Computed values

MgZr3N4 (space group I4/mmm) by r2SCAN => L* (CIELAB colour) 78, CIELAB a* (+ red, − green) 7, yellowness (b*) 56, CIE 1976 a,b chroma 56